Q: What does binary-encounter-Bethe (BEB) theory on G0W0 levels//ωB97X-D3(BJ) give for gaseous TaF5(SMe2) (name: (dimethyl sulfide)pentafluorotantalum) (remark: not checked against measurements)?
A: The electron-impact total ionization cross section (TICS) at 100 eV is 18.6 Å², the electron-impact total ionization cross section (TICS) at 200 eV is 16.1 Å², the electron-impact total ionization cross section (TICS) at 500 eV is 10.2 Å² and the electron-impact total ionization cross section (TICS) at 1000 eV is 6.36 Å².

Task: estimate the HSE06 result for the Ru interstitial in B-niobia (C2/c) (remark: a lower state may be missing; less sure for a partly filled d or f shell; a charge may not be stable; an unsure finite-size correction; the carriers may be the host's own; the host's gap is unsure; this method missed its lab check).
Answer: ε(+6/+5) − Ev 0.19 eV